Simulation summary

PBEsol+DMFT predicts that NiSiP2(11-20) (P3m1) (slab thickness = 5.2 Å) has a maximum PM-phase persistent d-shell moment of 0.174 μB, a highest instantaneous on-site magnetic moment of the d electrons of 0.997 μB and a quasiparticle mass enhancement of 1.265.

PBEsol+DMFT predicts that LaScNi2Sn2(10-10) (P-3m1) (slab thickness = 3.8 Å) has a maximum PM-phase persistent d-shell moment of 0.116 μB, a highest instantaneous on-site magnetic moment of the d electrons of 0.987 μB and a quasiparticle mass enhancement of 1.173.

PBEsol+DMFT predicts that Mg replacing Zn (Mg_Zn) in TiFe4Zn (F-43m) (sublattice concentration 1/4) has a maximum PM-phase persistent d-shell moment of 1.179 μB and a highest instantaneous on-site magnetic moment of the d electrons of 2.087 μB.

PBEsol+DMFT predicts that TiNbVSn (F-43m) has a maximum PM-phase persistent d-shell moment of 0.382 μB and a highest instantaneous on-site magnetic moment of the d electrons of 2.025 μB.

PBEsol+DMFT predicts that VPt2S4Te2 (P-1) has a maximum PM-phase persistent d-shell moment of 1.597 μB and a highest instantaneous on-site magnetic moment of the d electrons of 2.239 μB.

PBEsol+DMFT predicts that Ti2RuFe2IrGa2 (P-4m2) has a maximum PM-phase persistent d-shell moment of 0.503 μB, a highest instantaneous on-site magnetic moment of the d electrons of 1.773 μB and a quasiparticle mass enhancement of 1.462.

PBEsol+DMFT predicts that a slab model of the (100) surface of Ru2Co3 (~11 Å thick ({211} of the parent cubic lattice)) has a maximum PM-phase persistent d-shell moment of 0.681 μB, a highest instantaneous on-site magnetic moment of the d electrons of 1.637 μB and a quasiparticle mass enhancement of 1.739.

PBEsol+DMFT predicts that Fe replacing Co (Fe_Co) (next to 8 Co and 4 Rh) in Rh4Co5 (I4/mmm) (sublattice concentration 1/15) has a maximum PM-phase persistent d-shell moment of 2.193 μB and a highest instantaneous on-site magnetic moment of the d electrons of 2.608 μB.